{"formula": "rutile-type silicon(IV) oxide(001) surface", "case": "slab thickness = 5.4 Å", "experiment": "SiO2 (amorphous): electron affinity = 0.9 eV (300 K, approximate)", "xc": "PW91", "electron affinity [eV]": 3.33}
{"formula": "In2CO", "sg": "P3m1", "case": "(11-20) surface, 3.7 Å film", "xc": "DFT (PBE)", "electron affinity [eV]": 4.79}
{"formula": "ordered Mg0.5Zn0.5O(010) surface", "sg": "Cm", "case": "slab thickness = 5.0 Å", "xc": "optB88-vdW", "electron affinity [eV]": 3.35}
{"formula": "Al2NP(11-20) surface", "sg": "R3m", "case": "slab thickness = 3.5 Å", "xc": "HSE06 hybrid DFT", "electron affinity [eV]": 2.91}
{"formula": "tungsten(IV) sulfide", "case": "neutral W vacancy defect in a sheet, +1.2% in-plane biaxial strain, 36-atom supercell", "xc": "r2SCAN meta-GGA", "electron affinity [eV]": 5.47}
{"formula": "CuPt-ordered GaP0.5As0.5(11-20) surface", "sg": "R3m", "case": "slab thickness = 7.8 Å", "xc": "revPBE", "electron affinity [eV]": 3.82}
{"formula": "ordered In0.5Al0.5N(11-20) surface", "sg": "R3m", "case": "slab thickness = 5.0 Å", "xc": "DFT (PBEsol)", "electron affinity [eV]": 4.43}
{"formula": "BeSnP2", "case": "(110) film, about 10 Å thick (on the ordered crystal's own axes)", "xc": "r2SCAN meta-GGA", "electron affinity [eV]": 4.70}
{"formula": "GeAsSe", "sg": "Pnna", "case": "sheet, 3 layers", "xc": "r2SCAN meta-GGA", "electron affinity [eV]": 3.83}
{"formula": "rock-salt lead monoselenide(110) surface", "case": "slab thickness = 4.3 Å", "experiment": "PbSe (Fm-3m): electron affinity = 4.2 eV", "xc": "HSEsol", "electron affinity [eV]": 3.12}
{"formula": "WO2", "sg": "P63/mmc", "case": "sheet, 4 layers", "xc": "DFT (PBE)", "electron affinity [eV]": 5.08}
{"formula": "chalcopyrite cadmium germanium diarsenide(110) surface", "sg": "I-42d", "case": "slab thickness = 8.4 Å", "xc": "r2SCAN meta-GGA", "electron affinity [eV]": 4.41}